DFT results

SiGeS3Se [P1] was studied in LDA (remark: doubtful: it includes the strain energy of another functional's geometry), where its mixing enthalpy with respect to Cm Si2S3Se and Cm Ge2S3Se equals 5.664 meV atom⁻¹.
Within r²SCAN, Si3GeS6Se2 [P1] (remark: doubtful: it includes the strain energy of another functional's geometry) is found to have a mixing enthalpy with respect to Cm Si2S3Se and Cm Ge2S3Se of 2.866 meV atom⁻¹.